Crystal; System; Theory; Remark; Result
interstitial H in amorphous In-Sn-O with an In/Sn atomic ratio of 9/1; structure 1, 153 atoms per cell; HSE06 (relaxed in HSE06) + transition-state theory with r2SCAN prefactors; "a learned potential made the glass; the activation energy is too high, to judge by measurements on In-Ga-Zn oxides"; "activation energy for defect diffusion (charge +1, 100–400 °C) 1.31 eV; log D0 (base 10, D0 in cm²/s) from the Arrhenius relation D = D0 exp(-Ea/kT), q = +1, 100 to 400 °C -0.2"
interstitial H in amorphous Sn-Zn oxide (Sn:Zn = 1:2); 154-atom sample no. 4; HSE06 (relaxed in HSE06) + transition-state theory with r2SCAN prefactors; "a learned potential made the glass; the activation energy is too high, to judge by measurements on In-Ga-Zn oxides"; "activation energy for defect diffusion (charge +1, 100–400 °C) 1.01 eV; log D0 (base 10, D0 in cm²/s) from the Arrhenius relation D = D0 exp(-Ea/kT), q = +1, 100 to 400 °C -2.2"
H interstitial in 5:1:3 (In:Ga:Zn) amorphous In-Ga-Zn oxide; structure 4, 168 atoms per cell; HSE06 + transition-state theory with r2SCAN prefactors; "a learned potential made the glass; the activation energy is too high, to judge by measurements"; "activation energy for defect diffusion (charge +1, 100–400 °C) 1.02 eV; log D0 (base 10, D0 in cm²/s) from the Arrhenius relation D = D0 exp(-Ea/kT), q = +1, 100 to 400 °C -3.2"
interstitial H in amorphous In-Si oxide (In:Si = 5:1); 155-atom sample no. 5; r2SCAN + transition-state theory; "a learned potential made the glass; the activation energy is too high, to judge by measurements on In-Ga-Zn oxides"; "activation energy for defect diffusion (charge +1, 100–400 °C) 1.20 eV; log D0 (base 10, D0 in cm²/s) from the Arrhenius relation D = D0 exp(-Ea/kT), q = +1, 100 to 400 °C -1.0"
H interstitial in 2:2:1 (In:Ga:Zn) amorphous In-Ga-Zn oxide; structure 6, 168 atoms per cell; HSE06 (relaxed in HSE06) + transition-state theory with r2SCAN prefactors; "a learned potential made the glass; the activation energy is too high, to judge by measurements; corrected for the glass's own relaxation"; "activation energy for defect diffusion (charge +1, 100–400 °C) 1.09 eV; log D0 (base 10, D0 in cm²/s) from the Arrhenius relation D = D0 exp(-Ea/kT), q = +1, 100 to 400 °C -1.8"
H interstitial in low-density amorphous InGaZnO4 (5.53 g/cm³); structure 2, 168 atoms per cell; HSE06 + transition-state theory with r2SCAN prefactors; "a learned potential made the glass; the activation energy is too high, to judge by measurements"; "activation energy for defect diffusion (charge +1, 100–400 °C) 1.21 eV; log D0 (base 10, D0 in cm²/s) from the Arrhenius relation D = D0 exp(-Ea/kT), q = +1, 100 to 400 °C -2.1"
missing oxygen atom in amorphous In-Ga-Zn oxide with In, Ga and Zn in the atomic ratio 2:3:1; structure 8, 174 atoms per cell; HISS + transition-state theory with r2SCAN prefactors; "a learned potential made the glass; not checked against measurements; corrected for the glass's own relaxation"; "activation energy for defect diffusion (charge +2, 100–400 °C) 1.60 eV; log D0 (base 10, D0 in cm²/s) from the Arrhenius relation D = D0 exp(-Ea/kT), q = +2, 100 to 400 °C 0.1"
interstitial H in amorphous In-Hf-O with an In/Hf atomic ratio of 5/1; sample-averaged value; HISS + transition-state theory with r2SCAN prefactors; "a learned potential made the glass; the activation energy is too high, to judge by measurements on In-Ga-Zn oxides"; activation energy for defect diffusion (charge +1, 100–400 °C) 1.39 eV
H interstitial in 1:1:1 (In:Sn:Zn) amorphous In-Sn-Zn oxide; sample-averaged value; r2SCAN + transition-state theory; "a learned potential made the glass; the activation energy is too high, to judge by measurements on In-Ga-Zn oxides"; activation energy for defect diffusion (charge +1, 100–400 °C) 1.23 eV
interstitial H in amorphous In-Zn-O with an In/Zn atomic ratio of 1/5; structure 6, 150 atoms per cell; r2SCAN + transition-state theory; "a learned potential made the glass; the activation energy is too high, to judge by measurements"; "activation energy for defect diffusion (charge +1, 100–400 °C) 0.86 eV; log D0 (base 10, D0 in cm²/s) from the Arrhenius relation D = D0 exp(-Ea/kT), q = +1, 100 to 400 °C -2.1"